DFT results

* As3GeP2Sc6 [C2/m]: DFT-r2SCAN permittivity at 633 nm (ε1) 6.9, permittivity at 633 nm (ε2) 11